crystal	space group	system	method	remark	result
BaAg2SnS4	I222	(0 1 0) slab, 7.1 Å thick	r²SCAN+rVV10	-	valence band maximum below the vacuum level 5.94 eV
Ga2PSb	R3m	Cd substituting for Ga (next to 1 P and 3 Sb), 12.5% Cd	PBEsol	-	density of states N(E) averaged over approximately EF ± 0.4 eV 0.154 states/eV per atom
ordered Hf0.5Ti0.5SeTe	Pm	atomically thin sheet, layer number N = 1	LDA	doubtful	workfunction 5.20 eV
TaMoS2Se2	Pm	atomically thin sheet, 2 ML	PBEsol	-	workfunction 5.72 eV
InGa3Se4	Pm	-	PET-OMat-S+D3(BJ) (machine-learned potential)	-	compression modulus 31 GPa
Si4Ge3C	P-43m	P substituting for Si, 1 in 16	LDA	doubtful: it includes the strain energy of another functional's geometry	substitutional energy 0.31 eV
Cd2PCl	-	(11-20)-oriented film, thickness ≈ 9 Å, indices referred to the ordered cell	r²SCAN+D3(BJ)	-	calculated energy gap 1.23 eV
GdCuAs2	P4/nmm	-	PBE	-	calculated energy gap 0.00 eV